A (001) slab of Co₃Pd₂ (about 8 Å thick ({210} on the underlying cubic axes), with Ag for the outermost Pd) was studied in WC, where its net magnetic moment equals 1.13 μB per atom.
Within LDA (VWN), a sheet of CdCl2-type NiI2 (space group R-3m) (3 layers) (remark: not the ground state) is found to have a net magnetic moment of 0.63 μB per atom.
Within LDA (VWN), rhombohedral NdY (space group R-3m) (remark: not the ground state) is found to have a net magnetic moment of 2.05 μB per atom.
Within DFT-PBEsol, the (11-20) surface of TiCrCN (space group R3m) (7.4 Å film) (remark: not the ground state) is found to have a net magnetic moment of 0.19 μB per atom.